First-principles data

We ran PBEsol on r2SCAN geometries on Rh on Mo's site in amorphous Mo2C (mean over sites) (remark: not checked against measurements; a learned potential made the glass; sites were chosen for an easy hop of the host's atom) and found that its binding energy to a neighboring Mo vacancy (positive = attractive) is 0.22 eV, its vacancy exchange barrier with a neighboring Mo vacancy is 0.68 eV and its Q − Q_self for the vacancy hop, with Mo as the self-diffusing atom (barrier difference less binding) is -0.34 eV.
When Al on Mo's site in amorphous Mo2C (mean over sites) is calculated with PBEsol on r2SCAN geometries (remark: not checked against measurements; a learned potential made the glass; sites were chosen for an easy hop of the host's atom), the binding energy to a neighboring Mo vacancy (positive = attractive) is 0.25 eV, the vacancy exchange barrier with a neighboring Mo vacancy is 0.32 eV and the Q − Q_self for the vacancy hop, with Mo as the self-diffusing atom (barrier difference less binding) is -0.98 eV.
When Ru substituting for Mo in amorphous MoN (mean value over the sites sampled) is calculated with RPBE on r2SCAN geometries (remark: not checked against measurements; a learned potential made the glass; only 2 sites gave a value; sites were chosen for an easy hop of the host's atom), the binding energy to a neighboring Mo vacancy (positive = attractive) is 0.14 eV and the Q − Q_self for the vacancy hop, with Mo as the self-diffusing atom (barrier difference less binding) is -0.47 eV.
When Ag on Mo's site in amorphous MoN (mean over sites) is calculated with r²SCAN (remark: not checked against measurements; a learned potential made the glass; some hops differ from the host atom's; only 1 site gave a value; sites were chosen for an easy hop of the host's atom), the binding energy to a neighboring Mo vacancy (positive = attractive) is 1.45 eV.
We ran r²SCAN on Ta on Mo's site in amorphous MoN (mean over sites) (remark: not checked against measurements; a learned potential made the glass; only 2 sites gave a value; sites were chosen for an easy hop of the host's atom) and found that its binding energy to a neighboring Mo vacancy (positive = attractive) is 0.34 eV and its Q − Q_self for the vacancy hop, with Mo as the self-diffusing atom (barrier difference less binding) is -0.64 eV.